Formula  Symmetry  Case  Theory  Remark  Highest zone-center phonon [cm-1]
CuCaN  P4$_{2}$/mmc, tetragonal  -  MACE-MPA-0 (machine-learned potential)  without LO-TO splitting  651
NiCo$_{2}$Ru$_{2}$  P2/m, monoclinic  biaxial ε$_{∥}$ = -2%, (001) plane  PBEsol  without LO-TO splitting  283